[r²SCAN] chromium beryllium carbide (CrBe₂C₂) (P6₃/mmc, #194): calculated bandgap = 0.0 eV
[HSE] BaCaMg4Sb4 (P-3m1): calculated bandgap = 1.3 eV
[HSE] beryllium silicon nitride (BeSiN₂) (Pm, #6): calculated bandgap = 5.8 eV
[r²SCAN+U] FeCrF6 (Imma): calculated bandgap = 2.6 eV
[HSE] Li₂Be(NH₂)₄ (C2, #5): calculated bandgap = 4.5 eV
[PBE0] thallium hexafluorogermanate (Tl₂GeF₆) (P-3m1, #164): calculated bandgap = 7.0 eV
[r²SCAN+U+rVV10] Cs2NbVBr6 (P-3m1): calculated bandgap = 1.8 eV
[r²SCAN] LaRe2Si2 (Imma): calculated bandgap = 0.0 eV
[HSE] Y2BrCl2 (C2/m): calculated bandgap = 1.2 eV
[r²SCAN+D4] SbCl₃F₆ (P2/c, #13): calculated bandgap = 2.5 eV
[HSE] lithium magnesium tin telluride (Li₂Mg₃SnTe₂) (P3m1, #156): calculated bandgap = 1.2 eV
[r²SCAN] Zr-Mn-In-Al compound Zr₂Mn₂InAl (Cmcm, #63): calculated bandgap = 0.0 eV
[HSE] magnesium indium aluminum fluoride (MgInAlF₆) (F-43m, #216): calculated bandgap = 4.8 eV
[r²SCAN+rVV10] boron subphosphide (B₆P) (R-3m, #166): calculated bandgap = 2.6 eV [expt.: band gap = 3.4 eV (rhombohedral, 298 K, indirect)]
[DD-r²SCANH] Li₆OF₄ (R-3m, #166): calculated bandgap = 9.8 eV
[HSE] lutetium gallium oxide (LuGaO₂) (P6₃/mmc, #194): calculated bandgap = 2.2 eV